Q: What does rev-vdW-DF2 give for the band of the bend of CH bonded to two C and Ir (the 4th highest in wavenumber of 8 such; one mode per cell) at the reacting site after the step O-H* + Ir(EtCp)(cod) → O-Ir(cod)* + EtCpH (cod = 1,5-cyclooctadiene) on (101) surface of α-cristobalite SiO2 with 4.9 Q³ silanols/nm² (A_cell = 1.6 nm²) (remark: such values missed their lab check in r2SCAN+rVV10; the product may have lower forms)?
A: The harmonic frequency is 1000 cm^-1.

Task: estimate the rev-vdW-DF2 result for the band of the bend of SiH bonded to three Si (4 modes per cell) at the reacting site after the step SiHCl3(g) → SiHCl2* + Cl* (at two neighbouring top atoms (bare Si and bare Si)) on otherwise H-saturated Si(111) surface (A_cell = 1.2 nm²) (remark: the product may have lower forms).
Answer: intensity-weighted mean harmonic frequency 601 cm^-1

Task: estimate the rev-vdW-DF2 result for the band of the antisymmetric Ru-N stretch of NH2 bonded to two Ru (one mode per cell) at the reacting site before the step NH2* → NH* + H* (earlier: NH2 is adsorbed alone) on adsorbate-free Ru(0001) (A_cell = 1.0 nm²) (remark: such values missed their lab check in r2SCAN+rVV10).
Answer: harmonic frequency 330 cm^-1

Q: What does r2SCAN+rVV10 give for the band of the scissor of NH2 bonded to Si (4 modes per cell) at the reacting site after the step N-H* + SiMe3(NMe2) → N-SiMe3* + HNMe2 on amorphous Si3N4 with 4.3 NH2 and 4.3 NH per nm² (1.2 nm² cell) (remark: such values missed their lab check in r2SCAN+rVV10; one small patch, and a learned potential made the glass; the product may have lower forms)?
A: The intensity-weighted mean harmonic frequency is 1552 cm^-1 and the harmonic frequency with H replaced by D is 1161 cm^-1.